Simulation summary

Crystal	Space group	System	Theory	Remark	Result
O vacancy in a-InGaZnO4 (quench rate 270 K/ps)	-	O-site coordination 1 In + 1 Ga + 2 Zn, mean of 4 sites	HSE	a learned potential made the glass; not checked against measurements	lowest single-hop barrier (charge +2, the vacancy moves) 0.54 eV
the gas-phase silylation WCl5 + Si2H6 → W(SiH3)Cl4 + SiH3Cl	-	-	CCSD(T)//ωB97X-D3(BJ)	not checked against measurements; strong spin-orbit coupling is left out	reaction enthalpy at 298 K -19.0 kJ/mol
gas-phase dissociation SiH2Et⁺ → SiHEt⁺ + H	-	-	ωB97M-V//ωB97X-D3(BJ)	not checked against measurements	dissociation energy at 0 K 3.89 eV
rearranged hydroxyl-terminated (OH) hexagonal La2O3(0001) slab in which Br atoms replace 7.5 OH groups per nm²	-	reaction OH(surface) + 1/2 Br2(g) → Br(surface) + 1/2 O2(g) + 1/2 H2(g), 1.20 nm^2 surface supercell	HSE06//r2SCAN+rVV10	not checked against measurements; a rebuilt layer, which a real surface needn't reach	mean reaction energy (from zero up to this coverage) 1.13 eV
anatase (titanium dioxide)	-	point defect Sc_Ti	HSE	less sure for a partly filled d or f shell; the host's gap is unsure; not checked against measurements	transition level above valence band (+3/+2) 0.89 eV; transition level below conduction band (+3/+2) 2.80 eV; transition level above valence band (+2/-1) 0.93 eV; transition level below conduction band (+2/-1) 2.75 eV
Ge(100)-p(2×2) (clean, buckled dimers)	-	band of the Ge-Cl stretch of Cl bonded to Ge (one mode per cell) at the reacting site after the step HfCl4 → HfCl3* + Cl*, supercell cross-section 1.3 nm²	r2SCAN+rVV10	the product may have lower forms	harmonic wavenumber 370 cm-1
NiAl(110) (clean surface)	-	reaction RuCp2 → Ru(C5H5)* + C5H5* (RuCp2 = bis(cyclopentadienyl)ruthenium), lateral cell area 0.92 nm², under 10 Pa of gas	transition-state theory on r2SCAN+rVV10	this method missed its lab check on sticking probabilities; a higher saddle may lie on the way; a lower path may exist; other bonds change too; the product can fall back, so it assumes a further step that takes 1 s; the saddle covers only part of the step; with estimated vibrations	log10 of the net rate per site in s⁻¹, ignoring competing reactions (150 °C) -10.2; log10 of the net rate per site in s⁻¹, ignoring competing reactions (250 °C) -8.2; log10 of the net rate per site in s⁻¹, ignoring competing reactions (350 °C) -6.8; log10 of the net rate per site in s⁻¹, ignoring competing reactions (450 °C) -6.7
(-111) surface of β-ZrF4	-	reaction Zr* + 4 F* + 2 CH4(g) → Zr vacancy + ZrF2(CH3)2(g) + 2 HF(g) at a top Zr atom (originally bonded to 6 F), 1.80 nm^2 surface supercell	ωB97M-V//r2SCAN+rVV10	r2SCAN+rVV10 missed its lab check on which materials etch	overall reaction energy per atom removed 7.51 eV
wurtzite AlN alloyed with Sc at 16.7% of the cation sites	-	(0001)-oriented film at 0% epitaxial strain, biaxial, one Al40Sc8N48 special quasirandom structure, uniform switching through the hexagonal layered (h-BN-type) phase	HSE06 on r2SCAN+rVV10 geometries	-	calculated band gap (at the transition state) 3.20 eV
aqueous conversion of [Zn(CH4N2O)(H2O)5]²⁺ (octahedral, singlet, ligand bound by 1 carbonyl O) to [Zn(CH4N2O)(H2O)4]²⁺ (trigonal bipyramidal, singlet, ligand bound by 1 carbonyl O)	-	balanced by liquid water; ligand, in any protonation state: urea	PBE0-D3(BJ)/SMD//B3LYP-D4 with no outer waters	not checked against measurements	standard Gibbs energy change at 25 °C 9.7 kJ/mol
isolated Mg⁰–Ge⁰ atom pair	-	lowest electronic state found, unrestricted calculation	scalar-relativistic r2SCAN	-	expectation value of S² (0.5 Å apart) 0.00; expectation value of S² (0.6 Å apart) 2.01; expectation value of S² (0.7 Å apart) 0.00; expectation value of S² (0.8 Å apart) 0.00; expectation value of S² (0.9 Å apart) 2.01; expectation value of S² (1 Å apart) 2.01
gas-phase dissociative electron attachment e⁻ + GaH(OtBu) → GaH + OtBu⁻	-	-	CCSD(T)//ωB97X-D3(BJ)	not checked against measurements	thermochemical threshold energy at 0 K 0.59 eV
D022 Al3Ti(112) under a thin melt-quenched Al2O3 layer	-	50 atoms/nm² layer, averaged over 2 samples, 110 Å² surface cell	PBEsol + Boltzmann transport	the same calculation in r2SCAN missed its lab check on pure metals; a learned potential made the layer	diffuseness 1 - p of electron scattering (share of drift momentum lost, 0 if specular) 0.881; added resistivity times thickness per surface of a thick film (averaged over current directions) 22.22 μΩ cm nm; added resistivity times thickness per surface of a thick film (current along [11-1]) 26.15 μΩ cm nm; added resistivity times thickness per surface of a thick film (current along [1-10]) 18.29 μΩ cm nm
PuNi3-type YIr3	-	geometry optimized at the r²SCAN level	LAK + Boltzmann transport with a constant mean free path	the same calculation in r2SCAN missed its lab check	apparent carrier density from the size of the mean Hall coefficient at 295 K 4.35 ×10²² cm⁻³; Hall mobility at 295 K per nm of mean free path 0.936 cm²/(V s)
gas-phase ligand exchange Ni(CH2CHCH2)Cp + Zn(C2H5)2 → Ni(C2H5)Cp + Zn(CH2CHCH2)(C2H5)	-	-	ωB97M-V//ωB97X-D3(BJ)	-	Eckart tunneling factor at the highest transition state (100 °C) 1; Eckart tunneling factor at the highest transition state (200 °C) 1; Eckart tunneling factor at the highest transition state (300 °C) 1; Eckart tunneling factor at the highest transition state (400 °C) 1
aqueous process yielding S(O)2(OH)(OGa(OH)2(H2O)) + AsH3 from H2SO4 + Ga(OH)2(AsH2)(H2O)	-	solutes in molecular (undissociated) form, 1 M in pure water, implicit solvation only	r2SCAN-D4/SMD//B3LYP-D4	checked against only a few measurements	Gibbs energy of reaction at 25 °C -57.8 kJ/mol
a free-standing (011) film of 6 cation layers cut from polar orthorhombic (Pca21) Hf0.5Zr0.5O2	-	polar axis c, Hf and Zr in alternate planes, bare	HSE06 on r2SCAN+rVV10 geometries	not checked against measurements; it may have no barrier to the lower form; only metastable; the k-mesh can miss a band edge	electron affinity (from the bulk band edge, polarization's positive face) 1.53 eV; electron affinity (from the bulk band edge, polarization's negative face) 2.28 eV
gas-phase ligand exchange RuCp2 + AlCl3 → RuCpCl + AlCpCl2	-	-	r2SCAN-D4//ωB97X-D3(BJ)	not checked against measurements	reaction enthalpy at 298 K 237.1 kJ/mol
the gas-phase dissociative ionization e⁻ + SiMeI2 → SiI2⁺ + CH3 + 2 e⁻	-	-	ωB97M-V//ωB97X-D3(BJ)	not checked against measurements	thermochemical threshold energy at 0 K 10.80 eV
clean α-Al2O3(0001)	-	C atom (in C5H7O2; bonded to O and 2 C; one of 2 alike) of reacted acetylacetone (enol) (split into C5H7O2 (on Al) and H (on O)), θ = 0.73 nm⁻²	r2SCAN ΔSCF on r2SCAN+rVV10 geometries	not checked against measurements; other products may be lower	initial-state part of the C 1s shift (relative to C bonded to O and 2 C in gaseous Hacac, 1.31, 1.38 and 1.49 Å from its heavy neighbours) 0.82 eV
RhAl (rhodium aluminide)	Pm-3m, cubic	free-standing wire, 0.58 nm across and running along [100],, 6 atoms per unit cell, composition Al3Rh3	PBEsol on rescaled r2SCAN geometries	not checked against measurements	excess energy over the bulk crystal (0 K) 1.475 eV/atom; excess energy per nominal surface area (0 K) 2.61 J/m²
pseudomorphic Os on Nb(100)	-	-	r2SCAN+rVV10	this method missed its lab check on wetting	energy per atom to add monolayer 1 from the unstrained bulk metal (negative if it wets) -0.02 eV; energy per atom to add monolayer 2 from the unstrained bulk metal 1.08 eV; energy per atom to add monolayer 3 from the unstrained bulk metal 0.99 eV; change in surface energy from the first monolayer, against the bulk metal -0.02 J/m²; binding energy per atom of the first monolayer against free atoms (positive if bound) 8.58 eV; energy per atom to bury the first monolayer under the substrate's top layer -0.22 eV
single Ru adatom on Co(0001) with 0.25 ML Mn substituted into the top layer	-	-	RPBE	not checked against measurements; the program warned about an electronic state; functionals disagree on its spin; the added element's arrangement is assumed	hopping diffusion barrier in the easiest direction 0.699 eV
C2H2 adsorbed on the Al-terminated Al3Ta(110) surface	-	-	detailed balance with unit sticking on optB88-vdW//rev-vdW-DF2	the same calculation in rev-vdW-DF2 missed its lab check on binding energies	log10 of the desorption rate constant in s⁻¹ (200 °C) -1.1; log10 of the desorption rate constant in s⁻¹ (300 °C) 2.0; log10 of the desorption rate constant in s⁻¹ (400 °C) 4.2
the reaction SiI2* → SiI* + I* on Si-terminated MnP-type RhSi(011) (axes b < a < c)	-	-	rev-vdW-DF2	this method missed its lab check	activation barrier from the adsorbed reactant 0.35 eV; energy of the transition state relative to the gas-phase reactant -2.70 eV
Gd-doped antipolar orthorhombic Pbca Hf0.5Zr0.5O2 with 6.25% Gd on the cation sites and 1.56% charge-compensating O vacancies on the O sites	-	σ = 0, single SQS configuration, Hf15Zr15Gd2O63	r2SCAN+rVV10	-	mean Bader charge of Gd 2.19 e; mean Bader charge of Hf 2.73 e; mean Bader charge of Zr 2.69 e; mean Bader charge of O -1.36 e
unsupported 8-cation-layer (101) slab cleaved from ferroelectric o-HfO2 (Pca21)	-	polar axis ∥ c, biaxial strain ε = +3%, 1 × (OH⁻ on the +P face, H⁺ on the −P face) added per 39 Å² surface cell	HSE06 on r2SCAN+rVV10 geometries	not checked against measurements	surface energy (mean of both faces, relative to the equally strained crystal and free H2O at 0 K) 1.20 J/m²; energy relative to the bulk monoclinic (P21/c) phase without strain and free H2O at 0 K 494.5 meV per cation; energy of the equally strained crystal that it was cut from relative to the bulk monoclinic (P21/c) phase without strain 134.2 meV per cation; energy change from the bare film (per pair of charges put on the faces, taking up H2O, negative if favorable) -2.451 eV
amorphous oxide with a metal composition of In:Ga:Zn = 4:2:3	-	In atom (bonded to 6 O; 3.61 Å from the defect) at interstitial H (charge -1; as a hydroxyl; nearest metals Zn at 2.4 Å, Zn at 2.6 Å, Ga at 2.7 Å, In at 2.8 Å and In at 2.8 Å)	HSE06 on r2SCAN geometries	such values missed their lab check, which had only other elements; a learned potential made the glass; metals trap two of the electrons, and in HSE06 such forms are almost never as stable as charge +1; the sign means little, as η is near 1	quadrupole coupling C_Q of ¹¹⁵In 193 MHz
monoclinic (P21/c) Hf0.5Zr0.5O2 with Al on 6.25% and Si on 3.12% of cation sites and compensating vacancies on 1.56% of O sites	-	σ = 0, single SQS configuration, Zr15Hf14Al2SiO63	GGA-PBEsol	not checked against measurements; the polar phase is strongly distorted	energy relative to the polar Pca21 phase -39.4 meV per formula unit
Al3Sc (scandium trialuminide)	Pm-3m, cubic	unsupported (111) film with a thickness of 1.89 nm, made, 8 atomic layers thick, top surface covered by an ordered oxygen overlayer at 3.5 atoms nm⁻²	r²SCAN	-	relaxed interlayer spacing (layers 1 and 2 from the top) 2.453 Å; relaxed interlayer spacing (layers 2 and 3 from the top) 2.379 Å; relaxed interlayer spacing (layers 3 and 4 from the top) 2.366 Å
gas-phase dissociative ionization e⁻ + Se(SiMe3)F → SeF⁺ + SiMe3 + 2 e⁻	-	-	r2SCAN-D4//ωB97X-D3(BJ)	not checked against measurements	thermochemical threshold energy at 0 K 12.99 eV
cubic Y2O3	Ia-3	interstitial C	r2SCAN with HSE06 band edges	a lower state may be missing; such peaks were too low in GaN	emission peak if radiative (hole capture at charge +1) 1.73 eV